Simulation summary

compound, space group, case, functional, remark, result
Mn2AlSi, I4/mmm, -, DFT-PBEsol, -, lowest zone-center optical phonon frequency (negative if imaginary) 175.9 cm-1
CaSO4, P6422, "Mg substituting for Ca, 1 in 6", hybrid DFT (HSE06), -, calculated largest energy gap near the Fermi level 7.445 eV; calculated energy gap between occupied and unoccupied states 7.445 eV
ZrHf3O, R-3m, -, r²SCAN+SOC, -, electronic density of states near the Fermi level (within about 0.4 eV) 0.682 states/eV per atom
SnIn2CdO6, R3, "neutral missing O atom (site 1 of 2), vs. pure elements, 30 atoms/cell", DFT (LDA), doubtful: it includes the strain energy of another functional's geometry, defect formation energy 3.97 eV
RuLaBa2O6, R-3, "Zn at the Ru position, 1/4 substitution", DFT (r2SCAN), not the ground state, unit-cell edge length a 6.068 angstrom; lattice parameter c 14.69 angstrom; average bond length at the dopant site (6 nearest neighbors) 2.027 angstrom; ΔV/V (per-atom volumes) -0.481 %
YAu2Al2, I4/mmm, "neutral Al vacancy, 25-atom cell", DFT-PBEsol, -, electronic density of states near the Fermi level (within about 0.4 eV) 0.503 states/eV per atom
Ta4FePt, P4/mcc, "(101) surface, 3.9 Å film", hybrid DFT (HSE06), -, workfunction 4.16 eV
ZnEuSbF, P4/nmm, "(100) facet, 8.5 Å thick film", DFT-PBEsol, -, IP 2.91 eV
Ge3Se4, C2/m, "(010) facet, 5.6 Å thick film", DFT-PBEsol, -, E_surf 0.48 J m⁻²
ordered AlP0.25As0.75, Pmn2_1, "neutral missing As atom (site 3 of 3), 32 atoms per supercell", r²SCAN+D3(BJ), doubtful, total magnetic moment per cell 0.500 μB; largest on-site spin moment 0.071 μB
ScTeSe4, C2/m, -, r²SCAN+D3(BJ), -, unit-cell edge length a 12.06 angstrom; cell length b 3.816 angstrom; lattice parameter c 6.753 angstrom; calculated density 5.252 g/cm³; average nearest-neighbor distance 2.706 angstrom; lattice parameter β (conventional cell) 96.53 degrees
Sr2Zn7Al, C222, "Na substituting for Sr, 1 in 6", DFT (r2SCAN), -, substitution energy E_sub 1.46 eV